First-principles data

Crystal, Symmetry, Case, Theory, Remark, Average volume per atom [Å³ per atom]
Ag2CdSe4, #88, at 2 GPa, HSE06 hybrid DFT, doubtful: the cell's symmetry or starting geometry may have kept it from a lower structure, 22.3
LiCu2VSe3S, Cm, -, HSE06 hybrid DFT, -, 24.0
Li2GaBS4, #82, -, r2SCAN meta-GGA, -, 17.4
Zn2TeS, Pmc21, -, DFT (PBEsol), -, 23.3